Computed values

## ScTiCu (space group P4/nmm, tetragonal)
r2SCAN meta-GGA results
energy width ΔE of the hyperbolic window: 0.00 eV
average imaginary part of the interband relative permittivity (800–2500 nm): 34

## Y3Ga2Sn2 (space group Immm, orthorhombic)
r2SCAN meta-GGA results
DOS at the Fermi level (SOC included): 0.57 per eV per atom

## Ca2OsN4 (space group P21, monoclinic)
r2SCAN shifted to the HSE06 gap results
refractive index n (λ → ∞): 2.42
high-frequency relative permittivity: 5.87
refractive index at a wavelength of 589 nm: 2.61
Δn (long-wavelength limit): 0.039
birefringence Δn at 589 nm: 0.047
photon energy hν at the 1 per micron onset of direct absorption: 2.72 eV

## Y4ZnN2S (space group P-6m2, hexagonal)
r2SCAN meta-GGA results
unscreened Drude plasma energy: 2.52 eV
lowest principal unscreened plasma frequency: 0.78 eV
energy of the lowest plasmon mode: 13.67 eV
solar absorptance αs (opaque): 57 %
visible light transmittance of a 10 nm film: 54 %
energy width ΔE of the hyperbolic window: 0.09 eV

## ScWMn4 (space group F-43m, cubic)
r2SCAN meta-GGA results
shortest Mn–Mn distance: 2.50 angstrom
shortest Sc–Mn distance: 2.93 angstrom
shortest W–Mn distance: 2.93 angstrom

## Mo3Ru (space group Pm-3n, cubic)
r2SCAN meta-GGA results
intensity reflection coefficient at 450 nm: 65 %
intensity reflection coefficient at 550 nm: 67 %
intensity reflection coefficient at 633 nm: 69 %
intensity reflection coefficient at 650 nm: 69 %

## Ti4VIr3 (space group Pmmm, orthorhombic)
r2SCAN meta-GGA results
average spin moment per V atom including induced moments: 0.44 Bohr magnetons

## SrHg2Sn2 (space group C2/m)
r2SCAN meta-GGA results
elastic tensor component C44: 23.2 GPa
elastic tensor component C55: 19.2 GPa
elastic tensor component C66: 20.7 GPa
elastic tensor component C15: 0.2 GPa
elastic tensor component C25: -5.2 GPa
elastic tensor component C35: -1.6 GPa